{"compound": "a-Ta0.61La0.39O2.11", "method": "r²SCAN+rVV10", "remark": "a learned potential made the glass", "ρ [g/cm³]": 7.296, "elastic modulus [GPa]": 87.5, "average cation coordination number": 6.35, "average bond distance [Å]": 2.210, "energy of formation [eV atom⁻¹]": -3.35}
{"compound": "a-Hf0.37Zr0.33Ta0.3O2.15", "method": "r2SCAN", "remark": "a learned potential made the glass", "static relative permittivity": 19.3}